CaZn2Sb2 (#164), neutral Zn vacancy, periodic cell with 30 atoms / DFT (PBEsol) / average nearest-neighbor outward relaxation at the defect site: -0.117 Å / max. displacement of host atoms: 0.172 Å
Si2GeSn (#156), neutral Si vacancy (next to 1 Ge and 3 Sn), periodic cell with 36 atoms / DFT (r2SCAN) / average nearest-neighbor outward relaxation at the defect site: -0.300 Å / max. displacement of host atoms: 0.345 Å
In2GaAlAs4 (#160), neutral As vacancy (next to 1 Ga and 3 In), periodic cell with 32 atoms / DFT (r2SCAN) / average nearest-neighbor outward relaxation at the defect site: -0.167 Å / max. displacement of host atoms: 0.370 Å
PbCdTe2 (#166), neutral Cd antisite on the Te site, periodic cell with 28 atoms / DFT (PBEsol) / average nearest-neighbor outward relaxation at the defect site: 0.052 Å / max. displacement of host atoms: 0.142 Å
LaB6 (lanthanum hexaboride) (#221), neutral La vacancy, periodic cell with 28 atoms / DFT (r2SCAN) / average nearest-neighbor outward relaxation at the defect site: -0.010 Å / max. displacement of host atoms: 0.014 Å
Ge3STe2 (Cm), neutral S-on-Ge antisite (site 3 of 3), 24-atom cell / DFT (PBEsol) / average nearest-neighbor outward relaxation at the defect site: 0.053 Å / max. displacement of host atoms: 0.229 Å
Sb2SeTe2 (#1), neutral Te antisite on the Se site (6-fold site), periodic cell with 30 atoms / r2SCAN+D3(BJ) / average nearest-neighbor outward relaxation at the defect site: 0.083 Å / max. displacement of host atoms: 0.125 Å
CoNiSi4 (#166), neutral Ni vacancy, periodic cell with 24 atoms / DFT (PBE) / average nearest-neighbor outward relaxation at the defect site: -0.069 Å / max. displacement of host atoms: 0.090 Å
KSn2AsBr2 (#187), neutral Br vacancy, periodic cell with 24 atoms / DFT (PBEsol) / average nearest-neighbor outward relaxation at the defect site: -0.147 Å / max. displacement of host atoms: 0.442 Å
BiAsO4 (I41/a), neutral Bi vacancy, 24-atom cell / DFT (PBEsol) / average nearest-neighbor outward relaxation at the defect site: 0.065 Å / max. displacement of host atoms: 0.225 Å
BaAg2As2 (#139), neutral As vacancy, periodic cell with 25 atoms / DFT (PBE) / average nearest-neighbor outward relaxation at the defect site: -0.148 Å / max. displacement of host atoms: 0.209 Å
PtAg3 (Pm-3m), neutral Ag vacancy, 32-atom cell / DFT (PBEsol) / average nearest-neighbor outward relaxation at the defect site: -0.039 Å / max. displacement of host atoms: 0.071 Å